Calculations on an In atom (bonded to 4 O; 2.66 Å from the defect) at an O vacancy holding two H (charge +2; as one H on metal and a hydroxyl; the missing O was bonded to 1 In and 3 Zn; nearest metals Zn at 1.9 Å, In at 1.9 Å, Zn at 2.0 Å, Zn at 3.1 Å and Zn at 3.2 Å) in low-density amorphous InGaZnO$_4$ (4.75 g/cm³) with DFT (r2SCAN) (remark: not checked against measurements; a learned potential made the glass; without the cell's charged background, about 0.2 eV higher per unit of positive charge; with the core hole its sign may differ) yield an initial-state indium 1s core-electron binding energy minus its mean value in the film without defects of 0.42 eV and an In 1s binding energy shift in the initial-state approximation, relative to the same atom without the defect of 0.49 eV.